First-principles data

Task: estimate the GW (G0W0 from r²SCAN) result for YLiSSe (space group R3m).
Answer: calculated minimum direct energy gap 4.277 eV

Task: estimate the r²SCAN result for ZrSc₂Zn (space group P4/mmm).
Answer: formation enthalpy -0.21 eV atom⁻¹